## MgPt5Pd2 in I4/mmm, (100) surface, 7.8 Å film
r2SCAN results
WF: 5.0 eV

## Bi$_2$Nb$_4$Si in I4/mcm, tetragonal, (101)-oriented surface, 11.1 Å film
HSE12s results
remark: doubtful: it includes the strain energy of another functional's geometry
E$_{surf}$: 1.7 J m-2

## Co$_3$Si, thin (100)-oriented layer, about 8 Å thick, with Fe for the outermost Co
HSE06 results
remark: doubtful: the cells may differ in a second way, such as a distortion that only some of them made, so their differences needn't come from the stated change
WF: 4.7 eV

## F$_7$FrY$_2$ in Cmmm, orthorhombic, neutral F vacancy defect (VF) (site 3 of 3), 30-atom cell
HSE06 results
calculated largest energy gap near the Fermi level: 6.479 eV
calculated E$_{gap}$ (HOMO-LUMO): 1.360 eV
total spin moment m$_s$ of the cell: 1 μB
highest spin magnetic moment among all atomic sites: 0.062 μB

## CaZn2GaAl in I-4m2, (100) surface, 6.1 Å film
r2SCAN results
E$_{surf}$: 1.1 J m-2

## Al$_3$CuGe$_2$Sc$_2$Y in Amm2, orthorhombic, (110)-oriented surface, 7.6 Å film
r2SCAN results
mean distance to the closest neighbouring atom: 2.634 angstrom
geometric slab thickness excluding atomic radii: 6.985 angstrom
shortest nearest-neighbor distance: 2.408 angstrom

## Mo$_3$Se$_6$TaTe$_2$ in P$\bar{6}$m2, hexagonal
LDA results
remark: doubtful: the cell's symmetry or starting geometry may have kept it from a lower structure
DOS within ~0.4 eV of E$_F$: 0.270 states/eV per atom

## BiHfTe in R$\bar{3}$m, rhombohedral, 2D form, 1 layer
optB88-vdW results
remark: doubtful: it includes the strain energy of another functional's geometry
formation energy per atom: -0.3 eV per atom

## VCu2 in Cmcm
r2SCAN results
DOS within ~0.4 eV of E$_F$: 0.755 states/eV per atom

## GdPtSi, thin (110)-oriented layer, about 7 Å thick, with Au for the outermost Pt
r2SCAN results
DOS within ~0.2 eV of E$_F$: 0.603 states/eV per atom
spin polarization near the Fermi level: 11.74 %
highest spin magnetic moment among all atomic sites: 6.876 μB

## BaCaOSb$_2$Sr$_2$ in I4mm, tetragonal, (100)-oriented surface, 9.9 Å film
r2SCAN results
calculated VBM–CBM gap: 0.6 eV

## Rb11SrK4Zn8Ge8 in Cm
HSE06 results
remark: doubtful
calculated largest energy gap near the Fermi level: 0.425 eV

## Mg2NbIr in F-43m, (110) surface, 4.5 Å film
r2SCAN+rVV10 results
remark: doubtful: it includes the strain energy of another functional's geometry
E$_{surf}$: 1.7 J m-2

## Hf$_2$Se$_{10}$Ti$_2$V in C2/m, monoclinic
HSEsol results
calculated VBM–CBM gap: 0.0 eV

## F$_2$MgMn$_2$O$_8$P$_2$ in P1, triclinic, neutral F vacancy defect (VF) (next to 2 Mn), 30-atom cell, from the pure elements
PBEsol results
remark: doubtful: the cell isn't fully relaxed
defect formation enthalpy ΔH$_f$: 3.5 eV

## Hf$_2$S$_{10}$SnZr$_2$ in C2/m, monoclinic
PET-OMat-S+D3(BJ) (machine-learned potential) results
volume per atom: 22 Å³ per atom

## beta-molybdenum diboride, Al replacing Mo (AlMo), 1 in 8
rev-vdW-DF2 results
remark: doubtful: it includes the strain energy of another functional's geometry
substitutional energy: 1.6 eV

## HfNiRhSn in F$\bar{4}$3m, cubic
PBEsol results
DOS within ~0.4 eV of E$_F$: 0.673 states/eV per atom

## Ag$_2$Ca$_5$Cd in Fmmm, orthorhombic, Mg replacing Ag (MgAg), 1 in 8
HSE06 results
substitutional energy: 0.7 eV

## Cu$_2$O$_4$Zn in Fd$\bar{3}$m, cubic
PBEsol results
magnetization M: 0.5 μB/atom

## Fe$_3$Ga$_2$ in R$\bar{3}$m, rhombohedral
PBEsol results
stiffness matrix element C13: 54.91 GPa
stiffness matrix element C33: 245.2 GPa
stiffness matrix element C44: 25.07 GPa
highest spin magnetic moment among all atomic sites: 1.910 μB
Poisson's ratio (Hill): 0.402
speed of sound (longitudinal, polycrystalline): 4.818 km/s

## AsC$_2$GaTi$_4$ in P$\bar{6}$m2, hexagonal
HSE06 results
calculated VBM–CBM gap: 0.0 eV

## L12 Fe$_3$Ge, Bi replacing Fe (BiFe), 4.17% Bi
MS-B86bl results
DOS within ~0.4 eV of E$_F$: 0.609 states/eV per atom
spin polarization near the Fermi level: -13.84 %
total spin moment m$_s$ of the cell: 58.21 μB
highest spin magnetic moment among all atomic sites: 2.660 μB

## Ag$_2$Cr$_2$S$_6$Si in C2/m, monoclinic
PBEsol+DMFT results
remark: not the ground state
calculated VBM–CBM gap: 1.3 eV